Compound; Space group; System; Theory; Remark; Result
HfNbC; Pmn21; -; DFT (r2SCAN); -; volume 15.2 Å³/atom
Nd3CuGe3; C2/m; (20-1) surface; DFT (r2SCAN); on (20−1), next to Nd; energy of CH4's fragments side by side in r2SCAN -0.20 eV
CaAg2Al3; P6/mmm; -; DFT (r2SCAN); -; magnetic moment 0.00 μB/atom
Ru4Al3B2; P4/mmm; -; DFT (r2SCAN); -; volume 11.7 Å³/atom